{"formula": "orthorhombic Ca3RhBi2", "sg": "Pnma", "xc": "r2SCAN+rVV10", "electrons per atom (filled shells, Rh 4d)": 8.8, "band centre from the Fermi level (filled shells, Rh 4d) [eV]": -1.64, "electrons per atom (filled shells, Bi 6s)": 1.8, "band centre from the Fermi level (filled shells, Bi 6s) [eV]": -10.66, "electrons per atom (filled shells, Bi 6p)": 4.5, "band centre from the Fermi level (filled shells, Bi 6p) [eV]": -2.12}
{"formula": "monoclinic K3SmDy2S6", "sg": "C2/m", "xc": "r2SCAN+rVV10", "electrons per atom (filled shells, K 3p)": 6.0, "band centre from the valence band top (filled shells, K 3p) [eV]": -12.70, "electrons per atom (filled shells, Sm 5d)": 1.8, "electrons per atom (filled shells, Dy 5d)": 1.8, "electrons per atom (filled shells, S 3p)": 4.9, "band centre from the valence band top (filled shells, S 3p) [eV]": -1.42}